DFT results

HSE06+D4 gives a sheet of BiInTe3 a calculated smallest direct gap of 1.539 eV.
MACE-MPA-0 (machine-learned potential) predicts that Hg5S3Se2 (space group R3m, #160) (remark: without LO-TO splitting) has a top optical phonon of 249 cm-1.